Computed values

SrPtSb$_{2}$ (Cmmm)
functional: HSE06
bulk elastic modulus: 58 GPa

HfNi$_{2}$As$_{2}$ (P$\bar{3}$m1)
functional: r²SCAN
calculated E$_{gap}$: 0.00 eV

SrMgAgAl$_{2}$ (Imm2), cell parameters taken from SrMgInAl$_{2}$
functional: r²SCAN
mean density of states in a window of roughly ±0.2 eV centred on E$_{F}$: 0.497 states/eV per atom
isotropically averaged Drude plasma energy: 5.089 eV
directionally averaged resistivity–mean free path product: 14.54 10⁻¹⁶ Ω m²

BaSr$_{5}$SSe$_{3}$Te$_{2}$ (Cm), [100] axis strained uniaxially by -0.8%
functional: r²SCAN
lowest q = 0 optical phonon frequency ν$_{opt}$ (minus sign if imaginary): 50.89 cm-1

MgCd2ZnO4 (Cm)
functional: r²SCAN
conduction-band effective mass: 0.18 m_e

Sc$_{2}$InO (R$\bar{3}$m)
functional: WC
V/N: 16.5 Å3/atom

ScZrRu$_{2}$ (I4/mmm)
functional: HSE06
calculated E$_{gap}$: 0.00 eV

K$_{2}$AlF$_{6}$ (P$\bar{3}$m1)
functional: WC
V/N: 13.5 Å3/atom

La$_{2}$Ni$_{2}$GeP (P$\bar{6}$m2)
functional: GGA-PBEsol
lowest q = 0 optical phonon frequency ν$_{opt}$ (minus sign if imaginary): 83.97 cm-1
basal-plane ρ$_{e}$-ph at 300 K: 38.81 micro-ohm cm
phonon resistivity ρ$_{ph}$ parallel to c at T = 300 K: 419.4 micro-ohm cm
electron-phonon mass enhancement parameter λ: 0.422
conduction-electron mean free path at 300 K: 5.174 nm

Ga$_{3}$AlAs$_{2}$Bi$_{2}$ (Cmm2)
functional: WC
mean density of states in a window of roughly ±0.2 eV centred on E$_{F}$: 0.040 states/eV per atom

Ba$_{3}$MgAg$_{2}$ (P4/mmm)
functional: r²SCAN
product of resistivity and electron mean free path along the c direction: 20.37 10⁻¹⁶ Ω m²

NaRhF6 (R-3)
functional: r2SCAN+rVV10
mean density of states in a window of roughly ±0.2 eV centred on E$_{F}$: 0.677 states/eV per atom
electron spin polarization in an energy window around E$_{F}$: -100 %
maximum local spin moment: 1.096 μB

CaRuAs (P$\bar{6}$m2)
functional: SevenNet-l3i5 (machine-learned potential)
lowest q = 0 optical phonon frequency ν$_{opt}$ (minus sign if imaginary): 50.07 cm-1

ZnCu$_{2}$GeTeSe$_{3}$ (Cm)
functional: PET-OMat-S+D3(BJ) (machine-learned potential)
ΔE$_{f}$: -0.25 eV per atom

Nb$_{2}$MoCo (P4/mmm), [001] axis strained uniaxially by +2.4%
functional: SevenNet-l3i5 (machine-learned potential)
V/N: 16.1 Å3/atom

TaAu (Cmcm), cell parameters taken from TaPt
functional: HSE06
mean density of states in a window of roughly ±0.2 eV centred on E$_{F}$: 0.728 states/eV per atom
avg. Fermi velocity v$_{F}$: 4.209 10⁵ m/s